Simulation summary

We ran r2SCAN meta-GGA on Y3Si6N11 in P4bm (+3% biaxial strain in the (001) plane) and found that its lattice strain perpendicular to the (001) planes is -1.069 %.

We ran PET-OMat-S (machine-learned potential) on In6As5Sb in Cm and found that its formation energy is -0.20 eV/atom.

We ran MACE-MPA-0 (machine-learned potential) on VAlO$_{3}$ in R32, #155 (+2% uniaxial strain parallel to [11-20]) and found that its V/N is 9.7 Å³ per atom.

We ran DFT (PBE) on Pt3Fe in Pm-3m (on the lattice of Ni3Fe) and found that its lowest q = 0 optical phonon frequency ν$_{opt}$ (minus sign if imaginary) is 195.9 1/cm.